Simulation summary

r2SCAN predicts that TcMn4OsZn2C (space group Pmmm) has a stabilization energy of the lowest collinear or noncollinear state relative to the ferromagnet of 0.0 meV per magnetic atom.

r²SCAN+rVV10 predicts that AgInGe2As4 (space group No. 82) has a shear modulus of 31 GPa and an E of 80 GPa.

r2SCAN predicts that Mg6Ti8N7 (space group No. 164) (plane: (0 0 1), along: 1 0 0) has an ideal shear strength on the (001) plane along the a axis of 2.2 GPa and a γ at τ_max of 5 %.

r²SCAN+U gives CoRuO3 (space group No. 161) a ΔHf of -1.21 eV atom⁻¹.

r2SCAN predicts that FePd2 (space group No. 70) has a ΔHf of -0.11 eV atom⁻¹.

HSE06 predicts that Lu6MgSnO12 (space group No. 205) (nonmagnetic calculation) has a calculated band gap Eg of 4.14 eV.

r²SCAN+U+V (U and V by linear response) predicts that MnFeF5 (space group No. 15) (element: Mn) has a highest r2SCAN+U+V on-site magnetic moment of 4.18 μB.

r²SCAN+U gives ZnSc2GeO6 (space group P-1) a ΔHf of -2.89 eV atom⁻¹.

r2SCAN predicts that PdAl2O4 (space group No. 132) has a calculated density of 4.40 g/cm3, a formation energy with respect to competing phases of 166 meV per atom and a cohesion energy of 5.60 eV atom⁻¹.

r²SCAN+rVV10 predicts that TaNF2 (space group No. 62) has a magnetic moment per atom of 0.00 μB per atom.

the learned potential PET-MAD, at its own relaxed structure and not DFT's gives LaYSi2 (space group No. 63) a V0 (MLIP-relaxed structure) of 23.94 Å^3/atom, an E_f (MLIP energies, MLIP-relaxed geometries) of -0.854 eV atom⁻¹ and an energy relative to competing phases from a machine-learning potential at its own optimized geometries of 10 meV per atom.

HSE06+D3 gives (H3O)Fe2O(AsF5)(AsF6)3F2 (space group No. 12) a calculated direct band gap of 4.56 eV, a calculated density of 2.97 g/cm3 and a formation energy with respect to competing phases of 30 meV per atom.

optB86b-vdW gives CuTe2Cl (space group No. 14) a ΔHf of -0.32 eV atom⁻¹.

r2SCAN predicts that FePd5Si3 (space group No. 38) has a shear modulus of 51 GPa and an E of 140 GPa.

r²SCAN+rVV10 gives CuAl2Sn2P5 (space group No. 1) a calculated density of 3.93 g/cm3, a formation energy with respect to competing phases of 6 meV per atom and a cohesion energy of 3.99 eV atom⁻¹.

r2SCAN gives K2MnAgH6 (space group No. 225) a ΔHf of -0.13 eV atom⁻¹.

r2SCAN gives TiV3N4 (space group No. 194) a volume per atom of 8.8 Å^3/atom.

r²SCAN+rVV10 gives FeScGeSe5 (space group No. 64) a calculated density of 4.53 g/cm3, a formation energy with respect to competing phases of 58 meV per atom and a cohesion energy of 4.13 eV atom⁻¹.

r²SCAN+U gives TiTaO4 (space group No. 88) a calculated density of 7.08 g/cm3 and a formation energy with respect to competing phases of -42 meV per atom.

r²SCAN+rVV10 predicts that Mn3SiSe5 (space group No. 14) has a calculated density of 4.73 g/cm3, a formation energy with respect to competing phases of 62 meV per atom and a cohesion energy of 3.92 eV atom⁻¹.

r²SCAN+U gives TiReO4 (space group No. 109) a shear modulus of 94 GPa and an E of 252 GPa.

r2SCAN gives Ni2B (space group No. 140) a shear modulus of 114 GPa and an E of 300 GPa.

r²SCAN+rVV10 predicts that CuIn3Te5 (space group No. 194) has a calculated density of 6.46 g/cm3, a formation energy with respect to competing phases of 155 meV per atom, a cohesion energy of 2.96 eV atom⁻¹ and a DOS(EF) of 0.50 per eV per atom. When CuIn3Te5 (sphalerite, F-43m) is measured, the density is 5.94 g/cm³ (experimental, not X-ray).

r²SCAN+U predicts that VOF (space group No. 10) has a calculated density of 4.42 g/cm3. In the lab, VOF (rutile, P42/mnm) shows a density of 4.41 g/cm³ (X-ray density, X-ray cell).

r2SCAN predicts that Sr4ScHO5 (space group No. 82) has a calculated density of 4.41 g/cm3 and a cohesion energy of 5.36 eV atom⁻¹.

r2SCAN gives Mn2BiSb (space group No. 59) a calculated density of 7.96 g/cm3, a formation energy with respect to competing phases of -3 meV per atom, a cohesion energy of 2.96 eV atom⁻¹ and a DOS(EF) of 0.41 per eV per atom.

r²SCAN+rVV10 gives WOSe (space group No. 25) a ΔHf of -1.22 eV atom⁻¹.

r²SCAN+rVV10 predicts that CoGa2Se3 (space group No. 11) has a max. atomic moment of 2.26 μB, a magnetization of 0.00 T and an energy of the lowest non-ferromagnetic order relative to the ferromagnetic state of -105 meV per magnetic atom.

r2SCAN predicts that Ge5RuO12 (space group No. 65) has a shear modulus of 144.9 GPa and an E of 365 GPa.

r²SCAN+rVV10 gives SiB2O5 (space group No. 20) a B0 of 27 GPa.

r²SCAN+rVV10 predicts that Sb2SiS5 (space group No. 14) has a calculated band gap Eg of 1.91 eV.

r²SCAN+rVV10 gives CdAl3Sb5 (space group No. 17) a calculated band gap Eg of 0.83 eV.